Calculated properties

perovskite-type GdScO$_{3}$, (111)-oriented film under 0% biaxial strain, space group P21/c, pseudocubic setting with a ≤ b ≤ c by r2SCAN+rVV10 (remark: this method missed its lab check; functionals give different space groups; r2SCAN+rVV10 missed a lab check of how strain shifts anatase's soft mode) → frequency of the a-polarised soft phonon 109 cm-1, soft phonon frequency for polarization along b 159 cm-1, soft-mode wavenumber along c 159 cm-1, soft-mode fraction of the ionic dielectric constant along a 0.69, proportion of the ionic dielectric response along b arising from the soft phonon 0.27, proportion of the ionic dielectric response along c arising from the soft phonon 0.27
zincblende Si$_{0.5}$Ge$_{0.5}$, pair made of B substituting for Si and the Si vacancy ($\mathrm{B_{Si}}$–$\mathrm{V_{Si}}$), ordered compound, not a random alloy, M$_{tot}$(q = +1) = 0 μB, M$_{tot}$(q = 0) = 1 μB by DD-r2SCAN + one-dimensional multiphonon theory with HSE06 coupling (remark: the same atoms are lower as another defect; the carrier changes its orbital on the way; such values missed their lab check badly, and real capture can be far faster) → σ$_{p}$ (direct multiphonon, 300 K, q = 0) 2.3e-14 cm²
near-interface V_O, amorphous Al$_{2}$O$_{3}$ on 1L MoS$_{2}$, interface 2, 2.8 Å into a-Al$_{2}$O$_{3}$, site CN = 3 (Al), ε$_{F}$ at VBM of ML-MoS$_{2}$, μ set by the O$_{2}$ molecule by r2SCAN+rVV10 (remark: one site in one model; a nearby site is lower; a lower state of another sort isn't counted; a lower structure may be missing; not checked against measurements) → defect formation energy in charge state +2 2.44 eV
cleavage of the B–O bond in the borosilicate glass model cluster B(OH)$_{2}$–OSi(OH)$_{3}$ by aqueous H$_{3}$PO$_{4}$ in the presence of H$_{3}$O⁺, 1 M pre-complexed etchant, +3 explicit H2O, associative route by ωB97M-V/SMD//B3LYP-D4 (remark: this method missed its lab check) → electronic energy ΔE of the first TS (formation of the boron-oxygen bond) with the isolated reactants as zero -27.4 kJ/mol, electronic energy of the first intermediate (adduct) relative to the separated reactants -39.2 kJ/mol, relative electronic energy of TS2 (H transfer, separated reactants as zero) -12.9 kJ/mol, electronic energy of the adduct intermediate IM2 with respect to the separated reactants -19.4 kJ/mol, ΔE(TS3, B–O cleavage) relative to isolated reactants -22.0 kJ/mol